We ran N12 on ilmenite NiTiO3 (R-3) (remark: not the ground state) and found that its theoretical widest gap near the Fermi level is 0.836 eV and its theoretical gap between filled and empty levels is 0.836 eV.
When a (111) film of IrRh3 (about 11 Å thick) is calculated with HSE06, the density of states within about 0.2 eV of the Fermi level is 0.993 states/eV per atom.